Calculated properties

cubic Ta3Al2C in P4132, cubic, titanium at the tantalum position, 1 out of 12 | MS-B86bl (remark: doubtful: it includes the strain energy of another functional's geometry) | substitution energy: -0.4 eV
tetragonal BaNiRuGe2 in I-4m2, tetragonal, manganese at the ruthenium position, 1 out of 5 | HSE06 | substitution energy: 3.0 eV
tetragonal Nb4O5 in P42/nmc, tetragonal, antimony at the niobium position, 1 out of 16 | mBEEF (remark: doubtful: it includes the strain energy of another functional's geometry) | substitution energy: 4.0 eV
Cr2TiNbN4 in P1, C substituting for N (site 5 of 8), 1 in 16 | HSE06 (remark: doubtful: it includes the strain energy of another functional's geometry) | substitution energy: 1.7 eV
Ca2PtPd3Ga4 in C222, Zn substituting for Ga (site 2 of 3), 1 in 12 | HSE06 | substitution energy: 0.3 eV
hexagonal Nb4GaC2P in P-6m2, hexagonal, lithium at the gallium position, 1 out of 4 | PET-OMat-S (machine-learned potential) | substitution energy: 1.4 eV
orthorhombic Zn4S3Te in Amm2, orthorhombic, bismuth at the tellurium position, 1 out of 4 | r²SCAN | substitution energy: 2.2 eV
B2 IrAl in Pm-3m, Au substituting for Al, 1 in 16 | PBEsol | substitution energy: 2.9 eV
W2SSe3 in P3m1, Sb substituting for W (site 4 of 4), 1 in 12 | optB88-vdW (remark: doubtful: it includes the strain energy of another functional's geometry) | substitution energy: 4.8 eV
rhombohedral ScInS2 in R-3m, rhombohedral, cadmium at the indium position, 1 out of 7 | HSE06 (remark: doubtful: it includes the strain energy of another functional's geometry) | substitution energy: 0.8 eV
cubic Nb3Te in Pm-3n, cubic, magnesium at the niobium position, 1 out of 24 | HSE06 | substitution energy: 1.8 eV
FeB-type ZrGe, antimony at the germanium position, 1 out of 16 | PET-OMat-S (machine-learned potential) | substitution energy: 1.0 eV
Cr3Si-type Nb3Al, rhodium at the niobium position, 1 out of 24 | PET-MAD-S 1.6 (machine-learned potential) | substitution energy: -0.8 eV
monoclinic Ga5AlAs3Sb3 in Cm, monoclinic, selenium at the arsenic position (site 3 of 3), 1 out of 9 | SevenNet-0 (machine-learned potential) | substitution energy: -0.4 eV
Fe11Co2Pt2Ni in Pmm2, W substituting for Fe (site 5 of 7), 1 in 22 | r²SCAN+rVV10 (remark: doubtful: it includes the strain energy of another functional's geometry) | substitution energy: 1.4 eV
Bi2Si3O9 in P63/m, Be substituting for Bi, 1 in 4 | SevenNet-0+D3(BJ) (machine-learned potential) | substitution energy: 0.4 eV
SiC in P3m1, Zn substituting for Si (site 4 of 5), 1 in 20 | LDA (remark: doubtful: it includes the strain energy of another functional's geometry) | substitution energy: 4.4 eV
triclinic Cu5Si2S7 in P1, triclinic, silver at the copper position (site 3 of 3), 1 out of 10 | r²SCAN | substitution energy: 0.6 eV
Pd6InSb in P-6m2, Pb substituting for In, 1 in 6 | r²SCAN | substitution energy: 0.9 eV
trigonal Mg2SiO4 in P-3m1, trigonal, palladium at the magnesium position (site 1 of 2), 1 out of 8 | PBEsol | substitution energy: 6.3 eV
monoclinic Sc2Ag3Ga2 in C2/m, monoclinic, zinc at the gallium position, 1 out of 8 | PBEsol | substitution energy: 0.4 eV
orthorhombic W3Pd13 in Amm2, orthorhombic, hafnium at the tungsten position (next to 11 Pd and 1 W), 1 out of 6 | optB88-vdW (remark: doubtful: it includes the strain energy of another functional's geometry) | substitution energy: -2.9 eV
BaScO3 in Pm-3m, Bi substituting for Sc, 1 in 8 | HSE06 | substitution energy: 2.6 eV
RuSn2 in I4/mcm, As substituting for Sn, 1 in 16 | HSE06 (remark: doubtful: it includes the strain energy of another functional's geometry) | substitution energy: 0.0 eV
orthorhombic CaLa3Se4 in Cmmm, orthorhombic, phosphorus at the selenium position (next to 2 Ca and 4 La), 1 out of 16 | PBEsol | substitution energy: 0.7 eV
In3AlAsSb3 in Amm2, S substituting for As, 1 in 4 | PET-OMAD-S (machine-learned potential) | substitution energy: -0.5 eV
tetragonal CaSc2Pt3 in P4/mmm, tetragonal, silver at the platinum position (14-fold site), 1 out of 12 | r²SCAN (remark: doubtful) | substitution energy: 1.8 eV
In5Ga3P4As4 in P3m1, Sn substituting for In (site 3 of 5), 1 in 15 | PBEsol+D3(BJ) (remark: doubtful: it includes the strain energy of another functional's geometry) | substitution energy: 0.7 eV
D024 TiPd3, arsenic at the palladium position (site 2 of 2), 1 out of 36 | PBEsol | substitution energy: 1.3 eV
AlB2-type ScB2 in P6/mmm, Sr substituting for Sc, 1 in 8 | MACE-MPA-0 (machine-learned potential) | substitution energy: 4.8 eV
trigonal Mo3VS3Se5 in P3m1, trigonal, tellurium at the selenium position (site 4 of 5), 1 out of 15 | r²SCAN (remark: doubtful: it includes the strain energy of another functional's geometry) | substitution energy: 0.8 eV
triclinic Pt5Cu3 in P1, triclinic, palladium at the platinum position (site 4 of 5), 1 out of 15 | r²SCAN+rVV10 | substitution energy: 0.0 eV